According to r²SCAN, AlPdPt in Pnma has a lightness in the CIE L*a*b* color space of 81, a redness (a*) of -1, a CIELAB b* (+ yellow, − blue) of 6 and a C*ab of 6.
According to r²SCAN+rVV10, Ce6S12U in R-3 has a net spin moment of 0.32 μ_B/atom.
According to r²SCAN, InPtScZn in F-43m has an ε1 at 633 nm of -4.4 and an imaginary part of the relative permittivity at 633 nm of 14.
According to r²SCAN, P2Ti2W in P4/mbm has a reflectance (λ = 450 nm) of 45 %, a reflectance (λ = 550 nm) of 54 %, a reflectance (λ = 633 nm) of 60 % and a reflectance (λ = 650 nm) of 61 %.